DFT results

Calculations on the point defect C(P) in monoclinic Sr3P14 (space group P2_1/c) (4e Wyckoff site, (x, y, z) = (0.25, 0.0, 0.68)) with HSE06 yield an ε(1+/0) − Ev of 0.76 eV, an Ec − ε(1+/0) of 1.78 eV, an ε(0/1-) − Ev of 0.77 eV and an Ec − ε(0/1-) of 1.77 eV.